At the LAK on r²SCAN geometries level, an O atom (bonded to 1 In, 1 Ga and 2 Zn at 1.86 to 2.24 Å) in non-crystalline In–Ga–Zn oxide with [In]:[Ga]:[Zn] = 5:1:6 (non-defective cell, melt-quench realization 3) (remark: such values missed their lab check; a learned potential made the glass) shows an oxygen-17 quadrupolar coupling C_Q of -3.86 MHz.

At the DD-r²SCAN level, Y on Ge's site in diamond-cubic Ge (Fd-3m) (net spin 0 μB at charge +1 and 1 μB at charge 0) (remark: it has rearranged away from the named sites; one charge is never the lowest (negative U); such values missed their lab check) shows a structural relaxation energy of the q = +1 state from the atomic positions of the q = 0 state of 0.02 eV, a HR factor, q = +1, starting at the q = 0 geometry of 1.4, a ħΩ (charge +1, +1/0 configuration coordinate) of 15 meV, a structural relaxation energy of the q = 0 state from the atomic positions of the q = +1 state of 0.03 eV, a HR factor, q = 0, starting at the q = +1 geometry of 2.3 and a ħΩ (charge 0, +1/0 configuration coordinate) of 15 meV.

According to DFT-HSE06, monoclinic P21/c ZrO2 doped with 12.5% Ge on the cation sites (zero stress, one Zr28Ge4O64 special quasirandom structure (SQS)) (remark: not checked against measurements; the monoclinic phase is strongly distorted) has a mean optical dielectric constant of 4.43.

At the DFT-r2SCAN level, the P_{Si} defect in zinc-blende Si0.5Ge0.5 (ordered alloy, charge state +1) (remark: such values missed their lab check; metastable, as the same atoms form a lower defect; one k-point can split like atoms by about 0.3 eV) shows a ΔE_B(Ge 2p) relative to the perfect crystal (initial state, mean of 4 atoms 2.4 Å from the defect centre) of 0.78 eV.

According to r²SCAN+rVV10, one Br atom on free-standing monolayer h-BN with a divacancy (remark: bonds of the sheet break open; only between two bound sites, not for getting free; leaving the opening costs more) has a zero-point correction to the barrier to pass through the sheet from where it lands of 0.00 eV.

At the scalar-relativistic r²SCAN level, an isolated pair of neutral Cr and Pt atoms (lowest electronic state found, the interaction energy over the bare nuclei's repulsion) (remark: not checked against measurements) shows a screening function χ at an internuclear separation of 0.3 Å of 0.115, a screening function χ at an internuclear separation of 0.35 Å of 0.0894, a screening function χ at an internuclear separation of 0.4 Å of 0.0694, a screening function χ at an internuclear separation of 0.45 Å of 0.0547, a screening function χ at an internuclear separation of 0.5 Å of 0.0438 and a screening function χ at an internuclear separation of 0.6 Å of 0.0288.

According to ωB97M-V//ωB97X-D3(BJ), the gas-phase ion-pair formation e⁻ + Si(OH)(OtBu)2 → Si(OtBu)2⁺ + OH⁻ + e⁻ (remark: not checked against measurements) has a 0 K thermochemical threshold energy of 9.52 eV.

At the r²SCAN+rVV10 level, the removal of one surface atom as RuBr4(g) on initially bare Ru(0001), after adsorbing 11.9 Br per nm² (0.76 nm² cell) (remark: not checked against measurements; a rebuilt layer, which a real surface needn't reach; an upper bound) shows a removal energy at the easiest site found, with any ligands taken from the surface of 1.89 eV.